Simulation summary

Formula; System; Method; Result
gaseous WF5(SMe); name: pentafluoro(methanethiolato)tungsten; ωB97X-D3(BJ); "shortest center-to-ligand W-F distance 1.832 Å; longest W–F distance from the central atom to a ligand 1.869 Å; W–S separation 2.316 Å; minimum F-W-F angle 84 deg; max. bond angle F-W-F 170 deg; narrowest F–W–S angle 84 deg"
gaseous WF4Cl2⁻; doublet, anion of: dichlorotetrafluorotungsten; ωB97X-D3(BJ); "shortest center-to-ligand W-F distance 1.856 Å; longest W–F distance from the central atom to a ligand 1.911 Å; distance between the central W atom and a coordinating Cl atom 2.358 Å; angle Cl-W-Cl 92 deg; narrowest Cl–W–F angle 90 deg; largest Cl–W–F bond angle 178 deg"
gaseous WF5; name: tungsten pentafluoride; ωB97X-D3(BJ); "shortest center-to-ligand W-F distance 1.814 Å; longest W–F distance from the central atom to a ligand 1.888 Å; minimum F-W-F angle 90 deg; max. bond angle F-W-F 180 deg"
gaseous WF5Cl⁺; doublet, cation of: chloropentafluorotungsten; ωB97X-D3(BJ); "shortest center-to-ligand W-F distance 1.776 Å; longest W–F distance from the central atom to a ligand 1.808 Å; W–Cl separation 2.645 Å; narrowest Cl–W–F angle 77 deg; largest Cl–W–F bond angle 180 deg; minimum F-W-F angle 89 deg"
gaseous WF5(OiPr)⁻; doublet, anion of: pentafluoro(isopropoxo)tungsten; ωB97X-D3(BJ); "shortest center-to-ligand W-F distance 1.889 Å; longest W–F distance from the central atom to a ligand 1.942 Å; W–O separation 1.869 Å; minimum F-W-F angle 88 deg; max. bond angle F-W-F 179 deg; narrowest F–W–O angle 86 deg"
gaseous WF5(NEtMe); -; PBE0-D3(BJ); "shortest W-F distance, centre to ligand 1.854 Å; maximum W-F distance between the central atom and its ligands 1.874 Å; d_W-N (central atom-ligand bond) 1.917 Å; IAO charge on the central W 2.31 e; Q_Bader of the central W 3.38 e"
gaseous WF6(NMe3)⁺; doublet, in loosely held pieces, cation of: hexafluoro(trimethylamine)tungsten; ωB97X-D3(BJ); "d_min(W–F) 1.816 Å; W–N separation 4.026 Å"
gaseous WF5(OMe); -; PBE0-D3(BJ); "shortest W-F distance, centre to ligand 1.842 Å; maximum W-F distance between the central atom and its ligands 1.857 Å; d_W-O (central atom-ligand bond) 1.810 Å; IAO charge on the central W 2.38 e; Q_Bader of the central W 3.49 e"